DFT (r2SCAN) predicts that orthorhombic PtRhCoTi (Pmmm, #47) has a size of the spin moment per titanium atom with spin-orbit interaction included of 0.35 μB, a size of the spin moment per cobalt atom with spin-orbit interaction included of 1.83 μB, a size of the spin moment per rhodium atom with spin-orbit interaction included of 0.33 μB and a total spin moment (SOC included) of 1.65 μB per formula unit.

r²SCAN+rVV10 predicts that Mg4MnTe5 (I-4) has a size of the spin moment per manganese atom with spin-orbit interaction included of 4.41 μB.